Calculated properties

B20 MnSi (P213) (+2.25% biaxial strain in the (001) plane, other dimensions held) was studied in optB86b-vdW, where its magnetic moment equals 0.50 μB per atom. As measured, unstrained MnSi (B20, P213) has a saturation moment per atom of 0.2 μB (spontaneous moment per Mn; helimagnetic in zero field).